## La2Si2O7 [C2/m]
MACE-MPA-0+D3(BJ) (machine-learned potential) results
lowest Γ-point phonon frequency excluding acoustic modes (imaginary reported as negative): 47.90 cm⁻¹

## TiCuAl4 [I4/mmm]
PET-MAD-S 1.6 (machine-learned potential) results
lowest Γ-point phonon frequency excluding acoustic modes (imaginary reported as negative): 41.63 cm⁻¹

## HgZn3Se4 [Amm2]
DFT-PBEsol results
lowest Γ-point phonon frequency excluding acoustic modes (imaginary reported as negative): 22.99 cm⁻¹
isotropic average of the lattice thermal conductivity tensor at 300 K: 2.967 W m-1 K-1
direction-averaged lattice contribution to the thermal conductivity at 300 K with every element isotopically pure: 3.027 W m-1 K-1

## LuScIn4S8 [C2/m]
PET-OMAD-S (machine-learned potential) results
lowest Γ-point phonon frequency excluding acoustic modes (imaginary reported as negative): 35.38 cm⁻¹